Calculated properties

At the HSE06 level, tetragonal Rb2SeCl4IBr in I4mm, tetragonal (remark: doubtful: it includes the strain energy of another functional's geometry) shows an energy of mixing ΔE_mix (reference states: Rb2SeCl4Br2 and Rb2SeCl4I2, both in space group I4/mmm) of 3.442 meV per atom.